DFT results

When Tl5SbS6 in #12 is calculated with r2SCAN+rVV10, the nearest neighbours (Tl–S) is 2.74 Å and the nearest neighbours (Sb–S) is 2.76 Å. We ran r2SCAN+U on Cs2PuBr4Cl2 in #12 and found that its energy above hull is 8 meV/atom and its density is 4.53 g/cm³. When ScGe in #63 is calculated with r2SCAN, the reflectance (450 nm) is 42 %, the reflectance (550 nm) is 43 %, the reflectance (633 nm) is 41 % and the reflectance (650 nm) is 42 %. We ran r2SCAN on LaMgIn5 in P4/mmm and found that its unscreened plasma energy of free electrons is 5.44 eV, its lowest plasmon is 11.51 eV, its plasmonic quality −ε1/ε2 at 633 nm is 1.0, its sunlight absorbed by an opaque piece is 25 %, its daylight through a 10 nm film is 25 % and its width of hyperbolic range is 0.00 eV. We ran HSE06 on La2MnScS5 in #36 and found that its calculated band gap is 0.00 eV. We ran r2SCAN on AgInHfS4 in Imma and found that its field gradient Vzz (Ag) is 1.21 ×10²¹ V/m², its field gradient's asymmetry (Ag) is 0.08, its field gradient Vzz (In) is 8.99 ×10²¹ V/m², its field gradient's asymmetry (In) is 0.33, its quadrupole coupling size (In) is 168 MHz and its highest NQR line (In) is 27.7 MHz. When MgAgAu2 in I4/mmm is calculated with r2SCAN, the interband ε2 (3 eV) is 3.9 and the interband ε2 (5 eV) is 4.4. When Ca4Ni in #221 is calculated with r2SCAN, the interband ε2 (0.5 eV) is 40, the interband ε2 (0.75 eV) is 61, the interband ε2 (1 eV) is 34, the interband ε2 (1.25 eV) is 19, the interband ε2 (1.5 eV) is 13 and the interband ε2 (2 eV) is 8.3. When Sc5TiAu4 in #123 is calculated with r2SCAN, the states at the Fermi level per eV per atom of its element (Sc 3d) is 0.75, the states at the Fermi level per eV per atom of its element (Ti 3d) is 0.71 and the states at the Fermi level per eV per atom of its element (Au 5d) is 0.10. We ran r2SCAN on Dy2Mn12P7 in #174 and found that its electrons per atom (filled shells, Dy 5d) is 2.5, its band centre from the Fermi level (filled shells, Dy 5d) is -3.37 eV, its electrons per atom (filled shells, Mn 3d) is 5.8, its band centre from the Fermi level (filled shells, Mn 3d) is -2.77 eV, its electrons per atom (filled shells, P 3p) is 4.0 and its band centre from the Fermi level (filled shells, P 3p) is -4.79 eV. When Fe2PSe3 in Pm is calculated with r2SCAN, the field gradient Vzz (P) is 10.1 ×10²¹ V/m² and the field gradient's asymmetry (P) is 0.44. We ran r2SCAN on MgHfCo2 in #225 and found that its plasma frequency is 3.01 eV, its rms Fermi velocity is 3.66 ×10⁵ m/s and its resistivity times mean free path is 21.2 ×10⁻¹⁶ Ω m². We ran r2SCAN on Y3Ir2Ga in #123 (remark: metallic, and in good metals electrons carry most of the heat) and found that its bulk over shear modulus is 3.55, its longitudinal sound speed is 3.90 km/s, its transverse sound speed is 1.76 km/s, its mean sound speed is 1.99 km/s, its Debye temperature is 215 K and its minimum lattice thermal conductivity is 0.54 W/(m K). When GeH3Cl in #36 is calculated with r2SCAN+rVV10, the field gradient Vzz (Ge) is 27.9 ×10²¹ V/m², the field gradient's asymmetry (Ge) is 0.01, the quadrupole coupling size (Ge) is 132 MHz, the highest NQR line (Ge) is 22.1 MHz, the field gradient Vzz (Cl) is 19.6 ×10²¹ V/m² and the field gradient's asymmetry (Cl) is 0.12. We ran r2SCAN+rVV10 on Ca2Bi10O17 in #8 and found that its electron mass within layers is 0.67 m_e, its electron density of states mass is 1.0 m_e, its effective density of conduction states at 300 K is 2.5e+19 per cm³, its distance to the next conduction band is 0.41 eV, its hole mass is 13 m_e and its hole mass within layers is 8.9 m_e. We ran r2SCAN on Ba4Ce3O10 in #139 and found that its hole mass (in the ab plane) is 3.2 m_e. When Sr2Cu4GeAs3 in P-4m2 is calculated with r2SCAN, the formation energy is -0.57 eV/atom. When Cu4Au5Ga2 in #12 is calculated with r2SCAN, the electrons per atom (filled shells, Ga 4p) is 2.5 and the band centre from the Fermi level (filled shells, Ga 4p) is -4.33 eV. When Gd2ICl5 in #6 is calculated with r2SCAN+rVV10, the magnetisation is 0.76 T. When BiTeS in #12 is calculated with r2SCAN+rVV10, the band centre from the Fermi level (filled shells, Te 5p) is -2.55 eV, the electrons per atom (filled shells, S 3p) is 4.6 and the band centre from the Fermi level (filled shells, S 3p) is -2.86 eV. We ran r2SCAN+rVV10 on PbCdIn2Cl6 in P4mm and found that its band centre from the valence band top (filled shells, In 5s) is -1.95 eV, its electrons per atom (filled shells, In 5p) is 0.7, its electrons per atom (filled shells, Cl 3p) is 5.5 and its band centre from the valence band top (filled shells, Cl 3p) is -2.24 eV. When SmNi2B2 in #15 is calculated with r2SCAN, the unscreened plasma energy of free electrons is 3.37 eV, the least unscreened plasma energy over polarisations is 2.70 eV, the lowest plasmon is 16.20 eV, the sunlight absorbed by an opaque piece is 45 %, the daylight through a 10 nm film is 28 % and the width of hyperbolic range is 0.00 eV. When Rb2CuTe2 in #12 is calculated with r2SCAN+rVV10, the states at the Fermi level per eV per atom of its element (Cu 3d) is 0.23, the states at the Fermi level per eV per atom of its element (Te 5s) is 0.010 and the states at the Fermi level per eV per atom of its element (Te 5p) is 0.58. We ran r2SCAN on Rb2NaAuF6 in #87 and found that its electron mass (in the ab plane) is 6.5 m_e.